Simulation summary

- La2Cu2Ga in Immm: MACE-MPA-0 (machine-learned potential) (remark: doubtful: it relaxed to a cell whose proportions differ from the given one's by over 8%) bulk modulus K 51 GPa